With r2SCAN, we obtain for InGaZnO4 (R3m) with Ge on 25% of the Zn sites (3.1×10²¹ cm⁻³) (crystal with Ga and Zn in separate layers, periodic array of neutral dopants, at the undoped r2SCAN lattice, site symmetry m, no spin-orbit coupling) (remark: not checked against measurements; the host is distorted throughout the cell; the valence band edge is ill-defined) a calculated mean energy of the Ge s level in the gap above the valence band edge of 1.55 eV, a calculated minimum energy of the Ge s in-gap band above the VBM of 1.27 eV, a calculated top of the Ge s level in the gap above the valence band edge of 1.70 eV, a Ge s defect-level occupancy in the gap of 100 % and a Ge character of the Ge s-like in-gap state of 32 %. Calculations on reacted SiH3(NiPr2) (split into C6H16NSi (on Cu) and H (on Cu)) on adsorbate-free Cu(100) (coverage = 0.99/nm2) with r2SCAN on r2SCAN+rVV10 geometries (remark: other products may be lower) yield a work function with the adsorbate present of 3.91 eV. With r2SCAN+rVV10//rev-vdW-DF2, we obtain for cyclo[CH(SiI)CHCHCHCH]* → cyclo[CH(Si)CHCHCHCH]* + I* on the Si-terminated ZrSi2(021) surface (axes c < a < b) (remark: the same calculation in rev-vdW-DF2 missed its lab check) an energy barrier for the surface reaction from the adsorbed initial state of 0.36 eV. With PBEsol on HSE06 geometries, we obtain for a Ga_Al-F_O pair in corundum (aluminium oxide) (charge 0, spin 1/2, about C1 symmetry, nucleus: O with 3 Al at 1.82 to 1.94 Å and 1 Ga at 1.93 Å, 1.93 Å from the atom with the most spin) (remark: this charge is never the stable one) an a_iso(¹⁷O) of -103 MHz, an anisotropic part b of the ¹⁷O hyperfine interaction (A∥ = a_iso + 2b) of -13.0 MHz, a ¹⁷O nuclear quadrupole coupling e²Qq/h of 2.32 MHz and a net spin within the atom's Voronoi cell of 0.088 electrons. With harmonic transition-state theory on rev-vdW-DF2, we obtain for the reaction Ta(CH3NCH2)(N(CH3)2)4* → Ta(N(CH3)2)4* + CH3NCH2* on N-terminated ε-TaN(10-11) (remark: this method missed its lab check on barriers) a base-10 logarithm of the forward reaction rate constant in s⁻¹ at 200 °C of 10.5, a base-10 logarithm of the forward reaction rate constant in s⁻¹ at 300 °C of 11.0, a base-10 logarithm of the forward reaction rate constant in s⁻¹ at 400 °C of 11.3 and a log10 of the reverse rate constant in s⁻¹ at 300 °C, per site at unit coverages of -8.5. With harmonic transition-state theory on r2SCAN+rVV10//rev-vdW-DF2, we obtain for SiH3Cl* dissociation into SiH2Cl* and H* on the Si-terminated (112) surface of tetragonal MoSi2 with 5.6 preadsorbed I atoms per nm² (periodic surface cell of 1.24 square nanometres) (remark: the same calculation in rev-vdW-DF2 missed its lab check on clean surfaces' barriers; the surface itself rearranges; the layer rearranges into a higher form than its reference, and a lower one may exist; the search may have missed a lower arrangement of the layer) a base-10 logarithm of the forward reaction rate constant in s⁻¹ at 200 °C of -0.4, a base-10 logarithm of the forward reaction rate constant in s⁻¹ at 300 °C of 1.7, a base-10 logarithm of the forward reaction rate constant in s⁻¹ at 400 °C of 3.1 and a decadic logarithm of the reactive sticking coefficient at 300 °C in the absence of blocking by the layer of -11.5. Calculations on a t-ZrO2 (101) slab in vacuum (P42/nmc, 6 cation layers) (indexed on a 3.6 × 3.6 × 5.2 Å cell, with 2 H2O taken up on each face, doped with 2 N for O and 1 O vacancy per 45 Å² cell, dopants in the second cation layer) with r2SCAN on r2SCAN+rVV10 geometries (remark: not checked against measurements; includes a lasting rearrangement of the host) yield a solution energy with NH3 consumed and H2O released of 2.617 eV per N. Calculations on the reaction Ir(Me-amd)(CO)2* → Ir(Me-amd)(CO)* + CO* on Ir(111) precovered with 7.4 O per nm² (1.61 nm² cell, Me-amd: N,N'-dimethylacetamidinate) with harmonic transition-state theory on RPBE//rev-vdW-DF2 (remark: the barrier may be too high, as the path starts above the reactants' lowest state; may be too fast, as any rise to the separated fragments isn't counted; the reactant is unbound in this method, so this means little) yield a base-10 logarithm of the forward reaction rate constant in s⁻¹ at 200 °C of 6.0, a base-10 logarithm of the forward reaction rate constant in s⁻¹ at 300 °C of 7.2 and a base-10 logarithm of the forward reaction rate constant in s⁻¹ at 400 °C of 8.0. With binary-encounter-Bethe (BEB) theory on Hartree-Fock orbitals with an ωB97M-V threshold, we obtain for gaseous FeCpCl(CO) (name: carbonylchloro(cyclopentadienyl)iron) (remark: not checked against measurements; a ground state's spin is unsure) a total electron-impact ionization cross section at 8 eV of 0.00251 Å² and a total electron-impact ionization cross section at 10 eV of 0.212 Å². Calculations on a single Zn adatom at a close-packed step on vicinal Ag(100) with transition-state theory on PBEsol with r2SCAN+rVV10's prefactor (remark: the same calculation in r2SCAN+rVV10 missed its lab check on barriers; the prefactor is assumed, and may be tenfold off) yield a rate constant k(25 °C) per path for descent of the step by the exchange mechanism of 170000 s⁻¹, a rate constant k(100 °C) per path for descent of the step by the exchange mechanism of 5.3e+06 s⁻¹, a rate constant k(250 °C) per path for descent of the step by the exchange mechanism of 2.6e+08 s⁻¹ and a rate constant k(400 °C) per path for descent of the step by the exchange mechanism of 2.3e+09 s⁻¹. Calculations on a top Pb atom (originally bonded to 7 F) carrying 2 NH3 on (111)-oriented β-PbF2 surface (in-plane supercell area: 1.35 nm2) with r2SCAN+rVV10 (remark: a state may be metastable) yield a net Bader charge on the Pb atom of 1.54 e, a total ligand charge from Bader analysis of 0.12 e, a Δz of the Pb atom (positive outward) of 0.44 angstrom, a length of the shortest bond between Pb and a surface atom of 2.40 angstrom and a number of remaining Pb–surface bonds of 3. Calculations on a N_O-Hf_Ge pair in alpha-quartz germanium oxide (space group P3_121) (lowest-energy configuration for each charge state) with r2SCAN (remark: not checked against measurements) yield a relaxation volume (charge state +1, electron reservoir at the VBM) of 11.0 Å3 and an Ω_rel for q = +1 with EF at the conduction-band minimum of 17.7 Å3.